DFT results

Formula	Symmetry	Theory	Inverse screening length [Å⁻¹]
AgCdInS3	P1	a fit to the RPA's screening (on r²SCAN's bands)	1.22
B2 potassium iodide	-	a fit to the RPA's screening (on r²SCAN's bands)	1.18